TaIrNiZn (I-4m2), (100) surface, 5.8 Å film | PET-OMat-S (machine-learned potential) | surface energy: 2.22 J/m²
Ca4Sb2N (No. 139), (100) surface plane, 11.8 Å thick film | r2SCAN+SOC | work function: 3.73 eV
Sc2Co2Si (No. 2), neutral Si vacancy, vs. pure elements, 30 atoms/cell | r²SCAN | formation energy: 3.81 eV
In2Al3P2As3 (C2) | TM (remark: doubtful) | electron effective mass: 0.34 electron masses
Pd11SiIn4 (No. 8), short dopant–dopant distance | r2SCAN+SOC (remark: doubtful: it includes the strain energy of another functional's geometry) | interaction energy of the pair (negative for attraction): -0.864 eV
Ga5P3As2 (No. 5), (100) surface plane, 8.7 Å thick film | HSE06@PBE | calculated smallest direct gap: 1.687 eV; vs observed: GaP0.6As0.4 (alloy, F-43m): smallest direct gap = 2.16 eV (polycrystal, 1e+17 carriers per cm³, 300 K, electroreflectance)
CdAs2 (Pna21) | GGA-PBEsol | formation energy: -0.02 eV per atom; vs observed: CdAs2 (tetragonal, I4122): formation enthalpy = -17.5 kJ/mol, or -0.0605 eV/atom (298 K)
La2AgCu (No. 123), (110) surface plane, 5.2 Å thick film | HISS | work function: 2.75 eV
HfTi5Rh8In2 (P2/m) | GGA-PBEsol | volume: 15.2 Å³ per atom
TaVW4 (No. 123), neutral Ta on the vanadium site, 24-atom host supercell | GGA-PBEsol | density of states within about 0.4 eV of the Fermi level: 0.454 states/eV per atom
FeCoB (No. 46) | r²SCAN | density: 7.851 g/cm³ | mean distance to the nearest neighbour: 2.127 Å | lattice constant a: 4.169 Å | lattice constant b: 5.049 Å | lattice constant c: 5.047 Å | mean distance from Fe to its 15 nearest neighbours: 2.477 Å
YScCr2O8 (No. 119), (100) surface plane, 10.4 Å thick film | HSE (remark: doubtful: it includes the strain energy of another functional's geometry) | surface energy: 0.49 J/m²
Mo2S2SeTe (P-6m2), neutral Se-on-S antisite (site 2 of 2), 36-atom cell, from the pure elements | r2SCAN+D3(BJ) | formation energy: 0.36 eV
ScIn2N3 (No. 71), (010) surface plane, 7.0 Å thick film | HSEsol | calculated band gap: 1.48 eV
Ir8Pt (No. 139) | HSE | calculated band gap: 0.00 eV
RaB2PbO6 (No. 148) | optPBE-vdW (remark: doubtful) | calculated widest gap near the Fermi level: 2.248 eV
TiRh2Si (No. 139), neutral Si vacancy, 32-atom host supercell | HSE | density of states within about 0.4 eV of the Fermi level: 0.265 states/eV per atom
Sc5Se4S (I4/m), neutral Sc vacancy (next to 2 S and 4 Se), 30-atom cell, from the pure elements | r2SCAN+rVV10 | formation energy: 0.92 eV
NbW4Mo (No. 35), (100) surface plane, 9.5 Å thick film | EV93 | work function: 3.56 eV
Ba2PdCuN (No. 123), substitutional As impurity at the N site, 1/6 substitution | HSE | density of states within about 0.4 eV of the Fermi level: 0.141 states/eV per atom
NbIr7 (No. 225), substitutional Ni impurity at the Ir site (next to 12 Ir), 1/28 substitution | GGA-PBEsol | substitution energy: 0.20 eV
AgCuNiSn (No. 11), (010) surface plane, 8.6 Å thick film | LDA | calculated band gap: 0.00 eV
In5PAsSb3 (No. 44), neutral In vacancy (site 4 of 5), 30-atom host supercell | HSE | calculated gap between filled and empty levels: 0.000 eV
Ti5MoBi2 (I4/mmm) | HSE | density of states within about 0.4 eV of the Fermi level: 0.679 states/eV per atom
Mg2Zn2Se3Te (No. 8), (010) surface plane, 6.3 Å thick film | r²SCAN | surface energy: 0.46 J/m²
TiBi2 (Fddd) | GGA-PBEsol | volume: 23.5 Å³ per atom
Hg3STe2 (Cmc21), (100) surface, 13.4 Å film | PET-OMat-S+D3(BJ) (machine-learned potential) | surface energy: 0.25 J/m²
Sr4RhAg2 (No. 12) | GGA-PBEsol | formation energy: -0.18 eV per atom
Hf3Ti2W (Cmmm) | HSE (remark: doubtful: the cell and its end members may not have kept one structure) | energy of mixing from Ti5W and Hf5W in the Cmmm structure: 63.72 meV/atom
Mn5Si3-type Y5Si3 | vdW-DF2 | density of states within about 0.4 eV of the Fermi level: 0.649 states/eV per atom
Fe2Ni7 (No. 189) | GGA-PBEsol | density of states within about 0.4 eV of the Fermi level: 1.079 states/eV per atom | spin polarisation near the Fermi level: -48.43 % | largest spin moment on one atom: 2.660 μB
NbWMo14 (No. 123) | HSE | density of states within about 0.4 eV of the Fermi level: 0.420 states/eV per atom